Computed values

At the r2SCAN meta-GGA level, Heusler Co2MnSi (space group Fm-3m) shows a shear modulus of 129 GPa, a modulus of elasticity in tension of 328 GPa, a Poisson's coefficient ν of 0.27, a ρ_calc of 7.66 g/cc, a bulk modulus B of 238 GPa and a universal anisotropy factor AU of 0.53.
At the r2SCAN meta-GGA level, NbPt6Ga (space group P4/mmm) shows a shear modulus of 89.4 GPa, a modulus of elasticity in tension of 240 GPa, a Poisson's coefficient ν of 0.34, a ρ_calc of 18 g/cc, a bulk modulus B of 249 GPa and a universal anisotropy factor AU of 0.23.
According to r2SCAN meta-GGA, Y3Mg3IrPtCu (space group P-6) has a shear modulus of 26.9 GPa, a modulus of elasticity in tension of 72.9 GPa, a Poisson's coefficient ν of 0.35, a ρ_calc of 6.98 g/cc, a bulk modulus B of 83.0 GPa and a universal anisotropy factor AU of 0.29.
At the r2SCAN meta-GGA level, dilead oxide sulfate (Pb2O(SO4)) (space group C2/m) shows a shear modulus of 14.9 GPa, a modulus of elasticity in tension of 40.3 GPa, a Poisson's coefficient ν of 0.35, a ρ_calc of 6.95 g/cc, a bulk modulus B of 43.9 GPa and a universal anisotropy factor AU of 6.0. Experiment gives it a density of 6.923 g/cm³ (lanarkite, artificial material).
At the r2SCAN meta-GGA level, CuTaF6 (space group R-3) shows a shear modulus of 9.0 GPa, a modulus of elasticity in tension of 22.7 GPa, a Poisson's coefficient ν of 0.26, a ρ_calc of 5.32 g/cc, a bulk modulus B of 14.7 GPa and a universal anisotropy factor AU of 1.8.
At the r2SCAN meta-GGA level, Y2Ga3Al3 (space group R-3m) shows a shear modulus of 44.5 GPa, a modulus of elasticity in tension of 111 GPa, a Poisson's coefficient ν of 0.24, a ρ_calc of 5.03 g/cc, a bulk modulus B of 71.7 GPa and a universal anisotropy factor AU of 0.49.
According to r²SCAN+U, Ca2MnAlO6 (space group P21/c) has a shear modulus of 100 GPa, a modulus of elasticity in tension of 255 GPa, a Poisson's coefficient ν of 0.27, a ρ_calc of 4.16 g/cc, a bulk modulus B of 187 GPa and a universal anisotropy factor AU of 0.01.
According to r2SCAN meta-GGA, Ti3MnCo2 (space group P4/mmm) has a shear modulus of 86.0 GPa, a modulus of elasticity in tension of 221 GPa, a Poisson's coefficient ν of 0.28, a ρ_calc of 6.66 g/cc, a bulk modulus B of 169 GPa and a universal anisotropy factor AU of 0.19.